low-density amorphous structure of InGaZnO₄ at 4.75 grams per cubic centimetre, In atom (neighbours O at 2.08, 2.08, 2.13, 2.15 and 2.52 Å; nearest metal Ga at 3.14 Å; 2.33 Å from the defect) at an O vacancy (charge +1; the missing O was bonded to 2 In and 1 Ga; nearest metals Ga at 1.7 Å, In at 2.3 Å, In at 2.3 Å, Ga at 3.3 Å and Zn at 3.3 Å) by r2SCAN (remark: a learned potential made the glass; this form is never the stable one in HSE06) → site-projected s spin magnetisation (PAW sphere) 0.012 electrons, p-projected spin density integrated over the atomic PAW sphere 0.003 electrons, nd↑ − nd↓ in the atom's PAW sphere 0.001 electrons